{"formula": "Al2GeSe", "sg": "I-42d", "case": "(110) surface, 10.1 Å film", "xc": "HSE06", "calculated lowest direct bandgap [eV]": 1.230}
{"formula": "CaC₂N₂S₂", "sg": "C2/c, #15", "case": "yttrium atom occupying a calcium lattice site, Y doping level: 12.5%", "xc": "BEEF-vdW", "remark": "doubtful: the cell isn't fully relaxed", "net magnetic moment of the simulation cell (spin only) [Bohr magnetons]": 1, "largest on-site spin moment [Bohr magnetons]": 0.309}
{"formula": "Ca2AlSi", "case": "(010) film, about 11 Å thick (on the ordered crystal's own axes), with Sr for the outermost Ca", "xc": "HSE06", "calculated Eg [eV]": 0.00}
{"formula": "NbN", "sg": "P6̄2m, #189", "xc": "r2SCAN", "unit-cell parameter a [angstrom]": 5.226, "lattice constant c [angstrom]": 2.908}